DFT results

According to r2SCAN, Na2RuNbO6 [C2/m] has a maximum on-site magnetic moment of 1.42 μB, a magnetization of 0.00 T, a magnitude of the spin polarization at the Fermi level of 0.0 % and an energy by which FM order is favored over the best competing order of -143.6 meV per magnetic atom.

According to r2SCAN+U, MnO2Zn [I-42d] has a formation enthalpy of -1.83 eV/atom.

At the r2SCAN level, GeLi2O6W [C2] shows a V/N of 10.7 Å³ per atom.

At the r2SCAN level, O4PtRu [Cmmm] shows a net magnetic moment μ of 0.00 μ_B/atom.

According to r2SCAN, GdO5Yb4 [I4/m] has a density of 11.26 g/cm3, a cohesive energy per atom of 5.77 eV/atom and a density of states at the Fermi level of 0.244 per eV per atom.

At the r2SCAN level, Ba2CuNaO4 [P4/mmm] shows a mass loss as O2 in the first decomposition step of 3.8 %.

According to r2SCAN, AuSnTi [F-43m] has a formation enthalpy of -0.27 eV/atom.

According to r2SCAN, Nb4SiTc3 [P4mm] has a formation enthalpy of -0.32 eV/atom.

At the an independent-particle absorption spectrum (r2SCAN+rVV10, shifted to HSE06's gap) level, Bi3SbI2Br2 [Cm] (gap: HSE06, wavelength: 589, thickness: 500) shows a theoretical energy of the absorption threshold above the fundamental gap of 0.10 eV, a spread of the absorption onset energy E_onset between polarisations of 0.35 eV, an α(589 nm) of 9.71 per μm and a photovoltaic efficiency limit for an absorber thickness of 500 nm of 26.5 %.

At the r2SCAN+rVV10 level, ordered ZrBr1.5Cl0.5 [Pm] shows a formation enthalpy of -1.64 eV/atom.

According to r2SCAN+U, MnFe2O6 [P312] has a maximum on-site magnetic moment of 4.00 μB, a magnetization of 0.14 T and an energy by which FM order is favored over the best competing order of -50.7 meV per magnetic atom.

According to r2SCAN+D4, BrCl2P [P-1] has a density of 2.53 g/cm3 and a signed distance to the hull of all other phases (positive above) of 6 meV atom⁻¹.

According to r2SCAN+rVV10, F4Ge3O4 [P2_1] has a formation enthalpy of -2.19 eV/atom.

According to HSE06, Co2S2BrCl [Pmm2] has a theoretical lowest direct bandgap of 1.28 eV.

According to HSE06, GeLuO6Sb [P312] has a V/N of 11.8 Å³ per atom.

According to r2SCAN linear response, Monte Carlo, CaOs2O6 [P-31m] (transition: Néel) has a Néel point calculated by the linear-response method of 332 K.

At the r2SCAN level, SSeV [P3m1] shows a density of 4.47 g/cm3, a signed distance to the hull of all other phases (positive above) of 44 meV atom⁻¹, a cohesive energy per atom of 4.32 eV/atom and a density of states at the Fermi level of 0.29 per eV per atom.

According to PBE, BaBr6Cs2V [P2_1/c] has a theoretical bandgap of 1.35 eV.

According to r2SCAN+rVV10, AlNaNi2O6 [C2/m] has a theoretical lowest direct bandgap of 1.99 eV.

At the r2SCAN+rVV10 level, CuLiNi2O6 [R3] shows a V/N of 8.7 Å³ per atom.

At the DD-RSH-CAM with spin-orbit coupling level, Cl6Fr3In [R-3c] shows a theoretical bandgap of 7.43 eV.

According to HSE06+D3, Mg2TeSe [Cmmm] has a net magnetic moment μ of 0.00 μ_B/atom.

According to r2SCAN, Li2Si2O5 (lithium disilicate) [I222] has a bulk modulus K of 95 GPa.

At the r2SCAN+rVV10 level, Br4I2PdRb2 [I4/mmm] shows a density of 4.70 g/cm3, a signed distance to the hull of all other phases (positive above) of 7 meV atom⁻¹ and a cohesive energy per atom of 2.72 eV/atom.